DFT results

Within r²SCAN, Hf4MnPd3 (space group P4/mmm, #123) is found to have a calculated E_g of 0.0 eV.

W2CoIr (space group Pmma, #51) (-2.25% (010) biaxial strain) was studied in r²SCAN, where its calculated E_g equals 0.0 eV.